Computed values

Formula & Space group & Method & Remark & Formation energy [eV/atom] & measured \\
\hline
marcasite-type osmium diphosphide & - & DFT-PBE & - & -0.54 & formation enthalpy = -33 kcal/mol, or -0.477 eV/atom (298 K) \\
Ge$_{3}$Sn & Cm & PW91 & doubtful: it includes the strain energy of another functional's geometry & 0.03 & - \\
GdAlPb & Cmcm & PBE+U & - & -0.24 & - \\
BiSbS$_{2}$ & P3m1 & PBE+D3(BJ) & - & -0.32 & - \\
Ga2AlNAs2 & Pm & DFT-r2SCAN & - & -0.39 & - \\
VMnC & I-4m2 & DFT-PBEsol & - & -0.19 & - \\
Ga$_{5}$PAs$_{4}$ & I$\bar{4}$m2 & DFT-PBE & - & -0.36 & - \\
Ru2Ga & Cmmm & MACE-MPA-0 (machine-learned potential) & - & 0.17 & - \\